Simulation summary

* GaAuAg₄ [Amm2], 197Au Mössbauer parameters: r²SCAN Au Mössbauer ΔE_Q -0.47 mm/s, V_zz at the Au nucleus -4.42 ×10²¹ V/m², Au quadrupolar asymmetry parameter η_Q 0.16
* BFO (BiFeO₃) [R3̄]: r²SCAN+U mean-field ordering temperature 32 K